formula & case & method & remark & result \\
\hline
glassy SiO$_2$ & one Ne atom, most stable site in a single supercell, center 2.87 Å from the nearest unperturbed host atom, shortest guest–host distance d(Ne–O) = 2.88 Å, static & r2SCAN+rVV10 & a learned potential made the glass & harmonic wavenumber of the guest with the glass held still (highest mode) 90 cm-1; harmonic wavenumber of the guest with the glass held still (2nd highest mode) 70 cm-1; harmonic wavenumber of the guest with the glass held still (3rd highest mode) 30 cm-1 \\
porous organosilicate glass (SiCOH) with a CH3:Si ratio of 2:3 (Si$_{27}$C$_{18}$O$_{45}$H$_{54}$ model) & one CO2 molecule, saddle point at a single cell's diffusion bottleneck, whose center is 2.64 Å from the closest atom of the guest-free glass, closest contact d(C–H) = 2.75 Å & r2SCAN+rVV10 & the glass is a bond-switching model; one of the path's saddles is unconfirmed, so the barrier may be too low; a lower path may be missing & harmonic wavenumber of the guest with the glass held still (7th highest mode) 30 cm-1 \\